Simulation summary

compound	space group	method	V/N [Å3/atom]
Nb2ZrO5	P-1, No. 2	r2SCAN	12.7
MnFe6Ga6	Immm	r2SCAN	13.7
Cu4MnC2S2	P1, No. 1	r2SCAN+rVV10	14.3
NiY3O6	P2_1/c, No. 14	r2SCAN+U	12.5